DFT results

With r2SCAN+D4, we obtain for the Ca3Cu4Ga4 (100) surface (I-43m) (11.2 Å thick) a work function of 4.28 eV.